Computed values

| formula | case | functional | Ba effective coordination number | average bond distance of Ba to its bonded neighbors [Å] | Hf effective coordination number | average bond distance of Hf to its bonded neighbors [Å] | O effective coordination number | average bond distance of O to its bonded neighbors [Å] |
|---|---|---|---|---|---|---|---|---|
| Ba-doped polar orthorhombic HfO2 (Pca2₁) with Ba on 3.12% of cation sites and charge-compensating vacancies on 1.56% of O sites | (001) film, biaxial strain ε = +2%, one quasi-random cation arrangement in a Hf31BaO63 cell | r²SCAN+rVV10 | 7.0 | 2.610 | 6.5 | 2.138 | 3.3 | 2.140 |